Simulation summary

Compound; Space group; experiment; Functional; ε_s
MoAuKO4; C2/c; -; r2SCAN+rVV10; 5.4
LaTeCl; P4/nmm; -; r2SCAN+rVV10; 16.5
PbI2 (lead diiodide); C2/m; PbI2 (P-3m1): static permittivity 20.8 (at 0.5 to 1 MHz); r2SCAN+rVV10; 24.7
LaSI (lanthanum sulfoiodide); Pmmn; -; r2SCAN+D4; 9.3